| Formula | Space group | Method | Density [g/cm³] | Energy above competing phases [meV/atom] | Cohesive energy [eV/atom] |
|---|---|---|---|---|---|
| AgGe2Te3 | P-1 | r2SCAN+rVV10 | 5.90 | 78 | 3.12 |